{"formula": "hydroxylated (101) surface of α-cristobalite SiO₂, 4.9 OH nm⁻², all single silanols", "case": "reaction O-HfI3* + H2O → O-HfI2(OH)* + HI (co-reactant's ligand exchange; following O-H* + HfI4 → O-HfI3* + HI; the grafted Hf is bonded to one O and one OH of the surface), 1.63 nm² supercell", "xc": "r²SCAN+rVV10", "remark": "not checked against measurements", "E_ads of the unreacted molecule (negative = bound) [eV]": -1.16, "overall reaction energy, from separated reactants to separated products [eV]": 0.06, "E(adsorbed products) − E(separated reactants), before desorption [eV]": -0.33, "ΔE_des of the gaseous product [eV]": 0.39}